{"formula": "ScV2O6", "sg": "Cm", "xc": "Boltzmann equation in r2SCAN+U", "remark": "without scattering by spins", "maximum-to-minimum directional phonon thermal conductivity ratio at room temperature from r²SCAN+U": 2.35, "r2SCAN+U phonon thermal conductivity at room temperature in the direction of poorest heat conduction [W m⁻¹ K⁻¹]": 1.52, "average lattice thermal conductivity at room temperature from the Boltzmann transport equation with r2SCAN+U [W m⁻¹ K⁻¹]": 2.86}
{"formula": "Mn2OF3", "sg": "Imma", "xc": "Boltzmann equation in r2SCAN+U", "remark": "without scattering by spins", "maximum-to-minimum directional phonon thermal conductivity ratio at room temperature from r²SCAN+U": 1.61, "r2SCAN+U phonon thermal conductivity at room temperature in the direction of poorest heat conduction [W m⁻¹ K⁻¹]": 4.54, "average lattice thermal conductivity at room temperature from the Boltzmann transport equation with r2SCAN+U [W m⁻¹ K⁻¹]": 5.72}
{"formula": "MnCrTi(PO4)3", "sg": "R3c", "xc": "Boltzmann equation in r2SCAN+U", "remark": "without scattering by spins", "maximum-to-minimum directional phonon thermal conductivity ratio at room temperature from r²SCAN+U": 1.15, "r2SCAN+U phonon thermal conductivity at room temperature in the direction of poorest heat conduction [W m⁻¹ K⁻¹]": 2.74, "average lattice thermal conductivity at room temperature from the Boltzmann transport equation with r2SCAN+U [W m⁻¹ K⁻¹]": 3.01}
{"formula": "MnSnF6", "sg": "R-3", "xc": "Boltzmann equation in r2SCAN+U", "remark": "without scattering by spins", "maximum-to-minimum directional phonon thermal conductivity ratio at room temperature from r²SCAN+U": 1.41, "r2SCAN+U phonon thermal conductivity at room temperature in the direction of poorest heat conduction [W m⁻¹ K⁻¹]": 3.18, "average lattice thermal conductivity at room temperature from the Boltzmann transport equation with r2SCAN+U [W m⁻¹ K⁻¹]": 3.62}
{"formula": "LiNiMnO4", "sg": "Imma", "xc": "Boltzmann equation in r2SCAN+U", "remark": "without scattering by spins", "maximum-to-minimum directional phonon thermal conductivity ratio at room temperature from r²SCAN+U": 1.44, "r2SCAN+U phonon thermal conductivity at room temperature in the direction of poorest heat conduction [W m⁻¹ K⁻¹]": 16.45, "average lattice thermal conductivity at room temperature from the Boltzmann transport equation with r2SCAN+U [W m⁻¹ K⁻¹]": 20.34}
{"formula": "MgFeCrO4", "sg": "Imma", "xc": "Boltzmann equation in r2SCAN+U", "remark": "without scattering by spins", "maximum-to-minimum directional phonon thermal conductivity ratio at room temperature from r²SCAN+U": 1.11, "r2SCAN+U phonon thermal conductivity at room temperature in the direction of poorest heat conduction [W m⁻¹ K⁻¹]": 30.73, "average lattice thermal conductivity at room temperature from the Boltzmann transport equation with r2SCAN+U [W m⁻¹ K⁻¹]": 32.11}
{"formula": "γ-NaFeO2", "xc": "Boltzmann equation in r2SCAN+U", "remark": "without scattering by spins", "maximum-to-minimum directional phonon thermal conductivity ratio at room temperature from r²SCAN+U": 1.5, "r2SCAN+U phonon thermal conductivity at room temperature in the direction of poorest heat conduction [W m⁻¹ K⁻¹]": 3.33, "average lattice thermal conductivity at room temperature from the Boltzmann transport equation with r2SCAN+U [W m⁻¹ K⁻¹]": 3.88}
{"formula": "Mn2SiO4 olivine", "xc": "Boltzmann equation in r2SCAN+U", "remark": "without scattering by spins", "maximum-to-minimum directional phonon thermal conductivity ratio at room temperature from r²SCAN+U": 2.03, "r2SCAN+U phonon thermal conductivity at room temperature in the direction of poorest heat conduction [W m⁻¹ K⁻¹]": 2.36, "average lattice thermal conductivity at room temperature from the Boltzmann transport equation with r2SCAN+U [W m⁻¹ K⁻¹]": 3.86}